Calculated properties

Within PBEsol+DMFT, chlorine replacing sulfur (site 1 of 4) in monoclinic Cr5CsS8 [#12] (6.25% Cl) (remark: not the ground state) is found to have a largest lasting moment of a d shell in the paramagnet of 3.699 μB and a largest instantaneous moment of a d shell of 3.848 μB.
Within PBEsol+DMFT, a (110)-oriented cubic GaIrRuCr surface [#216] (4.2 Å film) (remark: not the ground state) is found to have a largest lasting moment of a d shell in the paramagnet of 0.923 μB, a largest instantaneous moment of a d shell of 2.207 μB and a mass enhancement of the quasiparticles of 1.552.